Calculated properties

Crystal; Space group; Functional; Atomic volume [Å³/atom]
Al6PAs5; Pm, No. 6; r2SCAN; 22
Au2P3TeI2; Pm, No. 6; PBE; 29